Calculated properties

1. MoCuAl4 (P4/mmm, tetragonal), Cu-site Co, 1/4 substitution: r²SCAN lattice constant a 3.958 Å, lattice constant c 6.467 Å, mean dopant-site bond length (CN = 8) 2.409 Å, ΔV/V (per-atom volumes) -0.741 %